Simulation summary

MS-B86bl gives Nb2Ag2SeS5 in #8 a calculated band-gap energy of 0.00 eV.